Simulation summary

Formula & Symmetry & System & Method & Remark & Result & expt. \\
\hline
Rb$_4$AuBr$_3$ & Cmmm & neutral oxygen interstitial defect ($\mathrm{O_{i}}$), 32-atom cell & DFT-HSE06 & - & computed largest gap near E$_F$ 2.928 eV; computed E$_{LUMO}$ − E$_{HOMO}$ 2.928 eV & - \\
Zr2AuC & P63/mmc & neutral Zr vacancy, 32-atom cell & optB88-vdW & - & near-Fermi-level density of states (DOS, window half-width ≈ 0.4 eV) 0.697 states/eV per atom & - \\
AuAsTe$_4$ & C2/m & - & r²SCAN+SOC & doubtful: it includes the strain energy of another functional's geometry & E$_{form}$ 0.02 eV atom⁻¹ & - \\
Ta$_2$Ru$_5$Rh & Amm2 & - & SOGGA & - & cell volume per atom 14.2 Å³/atom & - \\
TeSePtS6 & Cm & - & r²SCAN+D3(BJ) & - & E$_{form}$ -0.06 eV atom⁻¹ & - \\
Ni4Cu4Zn & I4/mmm & (001) surface, 5.3 Å film & vdW-DF3-opt1 & doubtful: it includes the strain energy of another functional's geometry & surface energy per unit area 2.23 J m-2 & - \\
MgGeP$_2$ & Fdd2 & - & GW (G0W0 from r²SCAN) & - & median energy of optical transitions 5.237 eV & - \\
Sr2NiCu3Si2 & P3m1 & (11-20) surface, 8.1 Å film & DFT-HSE06 & doubtful: it includes the strain energy of another functional's geometry & surface energy per unit area 1.04 J m-2 & - \\
LaIrGe & P213 & (001) surface, 9.7 Å film & HSEsol+SOC & - & computed band gap E$_g$ 0.00 eV & bulk LaIrGe (tI12 (LaPtSi), I41md): band gap = 0 eV (a metal, no gap) \\
Ag$_2$ZnF$_5$ & Cmcm & (0 0 1)-oriented surface, 5.3 Å film & r²SCAN+D3(BJ) & - & computed band gap E$_g$ 0.00 eV & - \\
Ca$_4$InSb & P4/mmm & (1 0 1)-oriented surface, 4.3 Å film & r²SCAN+SOC & - & CBM depth below vacuum 2.08 eV & - \\
Pd$_5$Ni$_2$ & I4/mmm & (1 0 0)-oriented surface, 5.4 Å film & DFT (LDA) & doubtful: the cells may differ in a second way, such as a distortion that only some of them made, so their differences needn't come from the stated change & E$_{vac}$ − E$_F$ 5.19 eV & - \\